Calculated properties

Q: What does HSE06 give for VMo5N3 (P3m1)?
A: The volume is 11.5 Å³ per atom.

Task: estimate the HSE06 result for YS₂ (C2/m) (same cell size and shape as LuS₂).
Answer: computed smallest direct gap 3.071 eV, shear modulus (Hill average) 34.62 GPa, Young's modulus (Hill average) 92.09 GPa, Poisson's ratio (Hill average) 0.330, longitudinal speed of sound in a polycrystal 5.923 km/s and transverse speed of sound in a polycrystal 2.983 km/s

Q: What does r²SCAN+D3(BJ) give for HfPt₂SSe₅ (P3m1)?
A: The formation energy is -0.82 eV per atom.

Q: What does HSE06 give for MnS₂ (R3̄m) (same cell size and shape as TiS₂)?
A: The magnetic moment is 1.00 μB per atom.

Task: estimate the GGA-PBEsol result for Ba₄Mg₄AlGa₃ (I4mm) (-0.75% uniaxial deformation along [110]).
Answer: volume 29.6 Å³ per atom

Task: estimate the PET-OMAD-S (machine-learned potential) result for CsCl-type RhIn (Pm3̄m) (under biaxial strain of +3% in the (001) plane).
Answer: energy relative to the unstrained cell 11.15 meV/atom and mean in-plane stress, positive in tension 4.431 GPa

Task: estimate the HSE06 result for Ba2BiSbO6 (R-3) (-0.5% biaxial strain in the (0001) plane).
Answer: strain normal to the (0001) plane 0.453 %

Task: estimate the PET-OMat-S (machine-learned potential) result for Li₃NbO₄ (I4̄2m).
Answer: shear modulus (Hill average) 33.72 GPa, Young's modulus (Hill average) 85.05 GPa, elastic constant C11 86.75 GPa, elastic constant C12 44.85 GPa, elastic constant C13 45.70 GPa and elastic constant C33 87.57 GPa

Q: What does r²SCAN give for VFeIr₂ (Pmmm) (remark: doubtful)?
A: The bulk modulus is 260 GPa.

Q: What does GGA-PBEsol give for a two-dimensional crystal of ZrS₂?
A: The electron affinity is 5.34 eV.

Task: estimate the OFR2 result for Co2AgAl3 (P3m1) (on the lattice of Co2CuAl3).
Answer: magnetic moment 0.52 μB per atom

Task: estimate the GGA-PBEsol result for PuGa (I4/mmm).
Answer: density of states within about 0.4 eV of the Fermi level 2.362 states/eV per atom, spin polarisation near the Fermi level 76.37 % and largest spin moment on one atom 4.986 μB

Q: What does SevenNet-0 (machine-learned potential) give for ZrFeSb (P6₃mc)?
A: The formation energy is -0.48 eV per atom.

Q: What does r²SCAN+D3(BJ) give for AsS₂ (P3̄m1)?
A: The lattice constant a is 3.429 Å, the lattice constant c is 5.876 Å, the density is 3.860 g/cm³ and the mean distance to the nearest neighbour is 2.454 Å.

Task: estimate the HSE06 result for Ge3Si3N8 (R3).
Answer: computed smallest direct gap 4.905 eV

Q: What does r²SCAN give for Ag2ZnGa2S5 (Cm) (-1.5% biaxial strain in the (001) plane, other dimensions held)?
A: The computed smallest direct gap is 1.104 eV.

Task: estimate the r²SCAN result for GaNbO₄ (C2/m) (under biaxial strain of +3% in the (001) plane).
Answer: computed band gap 3.94 eV

Q: What does TM give for Pd2PTe3 (P-3m1) (on the lattice of Pd2AsTe3)?
A: The density of states within about 0.4 eV of the Fermi level is 0.408 states/eV per atom.

Q: What does EAM (force field) give for Fe3Cu4 (R3) (+1.5% biaxial strain in the (10-10) plane)?
A: The energy relative to the unstrained cell is 3.045 meV/atom and the mean in-plane stress, positive in tension is 2.526 GPa.

Q: What does r²SCAN give for SrMgSSe (R3m)?
A: The volume is 23.8 Å³ per atom.

Q: What does r²SCAN+rVV10 give for Nb4WSe10 (R3m) (+3% biaxial strain in the (0001) plane)?
A: The density of states within about 0.4 eV of the Fermi level is 0.611 states/eV per atom, the energy relative to the unstrained cell is 23.64 meV/atom and the mean in-plane stress, positive in tension is 5.644 GPa.

Q: What does r²SCAN give for KBiZr₂O₆ (R3)?
A: The electron effective mass is 0.61 electron masses.

Task: estimate the r²SCAN+SOC result for Pr₂O₂Te (P3̄m1).
Answer: magnetic moment 0.80 μB per atom

Task: estimate the HSE06+D3(BJ) result for Ti₂F₃Br₃ (Amm2).
Answer: computed smallest direct gap 1.379 eV